First-principles data

Sc₃Cu₃SiSe₈ (P-4) was studied in AM05 (remark: doubtful: it includes the strain energy of another functional's geometry), where its formation energy equals -0.81 eV/atom.

Sc₃RhPt₃ intermetallic (R-3) was studied in r2SCAN, where its formation energy equals -1.21 eV/atom.

lead mercury sulfide (Pb₂HgS₃) (C2/m) was studied in LDA (remark: doubtful: it includes the strain energy of another functional's geometry), where its formation energy equals -0.43 eV/atom.

Ni₄Ag₅ intermetallic (I4/mmm) was studied in SevenNet-l3i5 (machine-learned potential), where its formation energy equals 0.21 eV/atom.